According to MS-PBEl, orthorhombic Ag$_{6}$Cu$_{4}$ScZr (Pmm2) ((1,1) superlattice) has a calculated band gap of 0.00 eV.
At the MS2 level, monoclinic InSeH (Pm) shows a calculated band gap of 1.78 eV.